Simulation summary

With PET-OMat-S (machine-learned potential), we obtain for Hg5SeTe4 (space group R3m) a VRH shear modulus G of 14.02 GPa, an E_Hill of 36.78 GPa, a C11 of 54.76 GPa, a C12 of 21.55 GPa, a C13 of 19.93 GPa and a C33 of 60.65 GPa.